DFT results

Task: estimate the r²SCAN+rVV10 result for the reaction AlMe3 → AlMe2* + Me* (dissociative adsorption) on adsorbate-free Cu(110) (1.08 nm² supercell).
Answer: Bader charge of the reacting Al atom at the transition state 2.17 e and Bader charge of the reacting C atom at the transition state -0.38 e

Task: estimate the HSE06 hybrid DFT result for titanium incorporated on the hafnium sublattice adjacent to an oxygen self-interstitial (Ti_{Hf}–O_{i}) in baddeleyite-type hafnium dioxide (charge +1, spin 1/2, about C1 symmetry, nucleus: Ti with 7 O at 1.88 to 2.28 Å, part of the defect, 2.96 Å from the atom with the most spin) (remark: transition-metal guests' couplings missed their lab check).
Answer: ⁴⁷Ti Fermi contact term a_iso 0.57 MHz and A_dip(⁴⁷Ti) (A∥ = A_iso + 2A_dip) 0.09 MHz

Task: estimate the RPBE//rev-vdW-DF2 result for the reaction MoCp(CO)2(NO)(g) + 3/2 HCHO(g) → Mo(s) + 3/2 C2H2(g) + HCN(g) + 9/2 CO(g) + 2 H2(g) (remark: this method missed its lab check, putting depositions too far uphill).
Answer: electronic contribution to the reaction energy 6.19 eV, Gibbs free energy change at 200 °C for gaseous reactants and products each at 1 bar 0.91 eV, Gibbs free energy change at 300 °C for gaseous reactants and products each at 1 bar -0.04 eV and Gibbs free energy change at 400 °C for gaseous reactants and products each at 1 bar -0.99 eV

Q: What does ωB97M-V/C-PCM//B3LYP-D4 with no outer waters give for the substitution of H2O in [RuBr(H2O)5]²⁺ by Br⁻ to give [RuBr2(H2O)4]⁺ in water (remark: the same calculation in ωB97M-V/SMD missed its lab check)?
A: The binding constant expressed as log10 K at 25 °C is 12.2.

Task: estimate the RPBE//rev-vdW-DF2 result for AlF on the Al-terminated (110) surface of D0₂₃ ZrAl3 (remark: the same calculation in rev-vdW-DF2 missed its lab check on binding energies).
Answer: harmonic free energy of adsorption at 10 Pa and 200 °C -0.37 eV, harmonic free energy of adsorption at 10 Pa and 300 °C -0.14 eV and harmonic free energy of adsorption at 10 Pa and 400 °C 0.08 eV

Q: What does RPBE on r²SCAN geometries give for magnesium diffusing by the vacancy mechanism in titanium disilicide (space group Cmcm) (replacing silicon, paired with a silicon vacancy, with a < c < b) (remark: not checked against measurements; activation energies built on it missed their lab check)?
A: The migration energy along [100] is 0.63 eV, the in-plane (010) migration barrier, upper bound is 0.67 eV, the upper limit on the migration energy for diffusion in all three dimensions is 1.87 eV and the maximum saddle-point energy of the dopant-moving jumps, with the lowest dopant–vacancy pair as zero is 0.04 eV.

Task: estimate the r2SCAN meta-GGA result for aluminum incorporated on the germanium sublattice adjacent to silicon incorporated on the germanium sublattice (Al_{Ge}–Si_{Ge}) in α-quartz germanium oxide (charge -1, C1 symmetry, local vibrational mode: the 9th highest of 11, in a phonon gap).
Answer: fraction of the mode's kinetic energy on an O atom 1.64 Å from the defect's Si (largest fraction among 3 such atoms) 0.25, fraction of the mode's kinetic energy on one O atom 1.59 Å from the defect Si atom 0.25, kinetic energy distribution (KED) fraction for the 2nd most contributing of 3 O atoms located 1.64 Å from the defect Si 0.18, fractional contribution of the defect's silicon atom to the kinetic energy of the mode 0.11 and fraction of the mode's kinetic energy on an O atom 1.64 Å from the defect's Si (3rd largest fraction among 3 such atoms) 0.05

Q: What does r²SCAN+rVV10 give for the band of the bend of OH bonded to Si (the higher in wavenumber of 2 such; one mode per cell) at the reacting site before the step O-Ru(C5H5)* + H2O + H2O → O-Ru(OH)* + CpH + H2O (earlier: RuCp2 binds at O-H and loses Cp as CpH) on α-cristobalite SiO2(101) with a single-silanol density of 4.9 nm⁻² (1.6 nm² surface cell) (remark: not checked against measurements)?
A: The IR intensity per cell with the field normal to the surface is 44 km/mol.

Q: What does r2SCAN meta-GGA give for titanium incorporated on the rhodium sublattice (Ti_{Rh}) in rhodium aluminide (space group Pm-3m) (remark: not checked against measurements)?
A: The solution energy of Ti relative to bulk Ti and bulk Rh is 2.32 eV.

Task: estimate the rev-vdW-DF2 result for the bond scission of adsorbed CH2C(CH2)N that gives CH2CN* and CH2* on the Al-terminated (100) surface of NiAl (remark: not checked against measurements).
Answer: reaction energy with each species adsorbed separately 0.60 eV

Q: What does HSE06+rVV10 on r²SCAN+rVV10 geometries give for one Ca atom on a free-standing octahedral (1T) PtS2 monolayer missing one S atom from its upper face (remark: not checked against measurements; assumes that the spin changes freely)?
A: The penetration barrier from above, relative to the landing site is 2.76 eV and the permeation barrier through the sheet from the lower side, relative to the adsorption site where the atom lands is 3.03 eV.

Q: What does LAK on r²SCAN+rVV10 geometries give for N-doped HfS2 (P3̅m1), 5.56% N_S, 1.7×10²¹ cm⁻³ (layered bulk, neutral dopants in a periodic supercell, undoped r2SCAN+rVV10 lattice parameters, without SOC) (remark: not checked against measurements)?
A: The valence band maximum minus Fermi energy for the pristine crystal with an equal number of holes in the rigid-band picture is 0.277 eV and the DOS at the Fermi level in the rigid-band approximation (undoped host, same hole density) is 1e+22 per eV per cm³.

Q: What does r²SCAN+rVV10 give for a substrate-free ZrO2 film 6 cation layers thick, cut parallel to the (-111) plane of the monoclinic P21/c crystal (each face with 2 H2O taken up, 2 Y-for-Zr substitution plus 1 O vacancy per 44 Å² cell, subsurface dopants in the second cation layer) (remark: not checked against measurements)?
A: The solution energy relative to bixbyite Y2O3 and monoclinic ZrO2 is 0.484 eV per Y.

Task: estimate the HSE06 hybrid DFT result for copper incorporated on the tantalum sublattice (Cu_{Ta}) in ferroelectric lithium metatantalate.
Answer: nearest-neighbour Cu–O distance, charge state -2 1.97 Å, copper displacement from the lattice site in the -2 charge state 0.08 Å, nearest-neighbour Cu–O distance, charge state -3 2.00 Å, copper displacement from the lattice site in the -3 charge state 0.10 Å, nearest-neighbour Cu–O distance, charge state -4 2.11 Å and copper displacement from the lattice site in the -4 charge state 0.08 Å

Task: estimate the one-shot HSE06 on r²SCAN+rVV10 orbitals and geometries result for an unsupported 8-cation-layer ZrO2 (112) slab cleaved from the tetragonal P42/nmc phase (indexing cell 3.6 Å × 3.6 Å × 5.2 Å, HF uptake of 3 per 37 Å² per side) (remark: not checked against measurements; the bare film is only metastable; it may have no barrier to the lower form; only metastable).
Answer: binding energy per adsorbed HF relative to the pristine film (negative for favorable binding) -1.928 eV

Task: estimate the HSE06 hybrid DFT result for iridium incorporated on the aluminum sublattice (Ir_{Al}) in α-aluminium oxide (space group R-3c) (charge +2, spin 1, about C1 symmetry, nucleus: O with 3 Al at 1.91 to 2.12 Å and 1 Ir at 1.96 Å, 1.96 Å from the atom with the most spin).
Answer: p-projected spin magnetization within the atom's PAW sphere 0.048 electrons

Task: estimate the r2SCAN meta-GGA result for the 15 non-hydroxyl O atoms (those within 4 Å of the defect) at interstitial H (charge +1; as a hydroxyl; nearest metals Ga at 2.3 Å, Ga at 2.4 Å, In at 2.5 Å, Ga at 3.0 Å and In at 3.0 Å) in amorphous In-Ga mixed oxide with a molar In-to-Ga ratio of 1:2 (remark: not checked against measurements; a learned potential made the glass; without the cell's charged background, about 0.2 eV higher per unit of positive charge).
Answer: mean O 1s ΔBE (initial state, same atoms, defective minus defect-free) 0.09 eV

Task: estimate the r²SCAN+rVV10//rev-vdW-DF2 result for the reaction Hf(cyclo[CCHCHCHCH])CpCl2* → HfCpCl2* + cyclo[CCHCHCHCH]* on Si-terminated HfSi(210) (axes b < c < a) (remark: the same calculation in rev-vdW-DF2 missed its lab check; an adsorbate's ring lies on the surface, and has nearly left its metal; no saddle was found on the path).
Answer: E_max(proposed path) − E(adsorbed reactant) 0.63 eV

Task: estimate the r²SCAN ΔSCF on r²SCAN+rVV10 geometries result for a Cl atom (bonded to Si; one of 2 alike) of intact adsorbed SiHCl3 on pristine AlN(10-10) (at a coverage of 1.08/nm²) (remark: not checked against measurements; partly dissociated, with a bond stretched by over 18%; at best metastable, as a reacted form is lower).
Answer: ΔBE(Cl 2p3/2) vs. Cl bonded to Si in SiHCl3(g) -1.79 eV, initial-state contribution to the Cl 2p3/2 core-level shift relative to Cl bonded to Si in gas-phase SiHCl3 -0.42 eV and Cl 2p3/2 BE shift due to final-state effects, referenced to Cl bound to Si in SiHCl3 vapor -1.37 eV

Task: estimate the HSE06 hybrid DFT result for a Ga dangling bond with three N back-bonds where Ge replaces the Ga, near the SiO2/Al0.25Ga0.75N interface on the polar faces (Al0.25Ga0.75N side of interface 1 with SiO2 (Al0.25Ga0.75N(0001), metal polarity), distance 0.6 Å) (remark: one site in one model; includes a wider rearrangement of the stack; a hybrid's energy for a metal is a doubtful reference; not checked against measurements).
Answer: passivation reaction energy (negative if exothermic) exchanging atoms with Ge and α-Ga (Fermi level at mid-gap of Al0.25Ga0.75N) 1.13 eV

Q: What does r2SCAN meta-GGA give for an O atom (bonded to 3 Ga at 1.85 to 1.95 Å) in amorphous Ga2O3 (a-Ga2O3) (quenched structure 5, no defects) (remark: such values missed their lab check; a learned potential made the glass)?
A: The ¹⁷O quadrupolar coupling constant C_Q is 4.89 MHz and the electric field gradient asymmetry parameter is 0.80.

Q: What does HSE06-D3(BJ)//r²SCAN+rVV10 give for the reaction SiH3Cl(g) → SiH2Cl* + H* (dissociative adsorption) at facing atoms of two dimer rows (bare Si and bare Si) on clean Si(001)-2×1 (2.36 nm² cell) (remark: r2SCAN+rVV10 missed its lab check on barriers)?
A: The Ea (from the adsorbed state) is 0.11 eV and the overall Ea (max. rise from any state to a later state) is 0.11 eV.

Task: estimate the RPBE//r²SCAN+rVV10 result for the reaction HCl(g) → Cl(surface) + 1/2 H2(g) on initially bare InP(110), after adsorbing 1.4 Cl per nm² (1.47 nm² cell) (remark: r2SCAN+rVV10 missed its lab check on metals; a rebuilt layer, which a real surface needn't reach).
Answer: integral reaction energy at this coverage, averaged from zero coverage -0.55 eV

Task: estimate the r²SCAN+rVV10 result for pyridine adsorbed on bare 4H-SiC(11-20) (not dissociated, surface concentration 0.93E14 cm-2).
Answer: surface preparation energy (distortion to the adsorption geometry) 1.68 eV, ΔE_def of the adsorbate 5.94 eV, interaction energy between the deformed adsorbate and the deformed surface -11.35 eV and E_ads,nl (nonlocal dispersion part of the adsorption energy) -0.53 eV